DFT results

According to DFT (PBEsol), SnZnRh (F-43m, no. 216) has a density of electronic states g(E) within roughly 0.4 eV on either side of the Fermi level of 0.459 states/eV per atom.
At the DFT (PBEsol) level, a neutral Cr vacancy in TaCrAlC (P-6m2) (32-atom cell) shows a density of electronic states g(E) within roughly 0.4 eV on either side of the Fermi level of 0.521 states/eV per atom and a maximum local spin moment of 0.000 Bohr magnetons.
At the r2SCAN meta-GGA level, Tl at the In position in Ga2In2Mg (P4/mbm, no. 127) (1 in 12) shows a density of electronic states g(E) within roughly 0.4 eV on either side of the Fermi level of 0.418 states/eV per atom.
According to HSE06 hybrid DFT, Mn at the Ni position in Ni2B (I4/mcm, no. 140) (1 in 16) has a density of electronic states g(E) within roughly 0.4 eV on either side of the Fermi level of 0.323 states/eV per atom, a spin polarisation in the vicinity of the Fermi level of -1.97 %, a cell spin magnetic moment of 5.079 Bohr magnetons and a maximum local spin moment of 3.736 Bohr magnetons.
According to DFT (PBEsol), Co substituting for Si in Fe3Si (Fm-3m) (1 in 8) has a density of electronic states g(E) within roughly 0.4 eV on either side of the Fermi level of 0.929 states/eV per atom, a spin polarisation in the vicinity of the Fermi level of 7.82 %, a cell spin magnetic moment of 42.93 Bohr magnetons and a maximum local spin moment of 2.477 Bohr magnetons.
According to DFT (PBEsol), Sb at the Sn position (9-fold site) in Sn4Rh6La (P-6m2, no. 187) (1 in 12) has a density of electronic states g(E) within roughly 0.4 eV on either side of the Fermi level of 0.475 states/eV per atom.
According to HSE06 hybrid DFT, a neutral B interstitial in Rh8Al (I4/mmm) (27-atom cell) has a density of electronic states g(E) within roughly 0.4 eV on either side of the Fermi level of 0.897 states/eV per atom.
At the TASK level, a neutral Ba vacancy defect in Sn2Mg6Ba (P4/mmm, no. 123) (36-atom cell) (remark: doubtful) shows a density of electronic states g(E) within roughly 0.4 eV on either side of the Fermi level of 0.292 states/eV per atom.
At the r2SCAN+rVV10 level, Ni at the Au position (8-fold site) in Ag2Au9Sr3 (C2/m, no. 12) (1 in 18) shows a density of electronic states g(E) within roughly 0.4 eV on either side of the Fermi level of 0.318 states/eV per atom.
At the r2SCAN meta-GGA level, Ta15Sc2Nb13C15 (Cm) (far pair) shows a density of electronic states g(E) within roughly 0.4 eV on either side of the Fermi level of 0.409 states/eV per atom.
According to HISS, a neutral Ag vacancy (site 4 of 7) in AuAg12Sn3 (Amm2) (32-atom cell) has a density of electronic states g(E) within roughly 0.4 eV on either side of the Fermi level of 0.247 states/eV per atom.
According to r2SCAN+SOC, GaCu2LaGe (I4mm, no. 107) has a density of electronic states g(E) within roughly 0.4 eV on either side of the Fermi level of 0.368 states/eV per atom.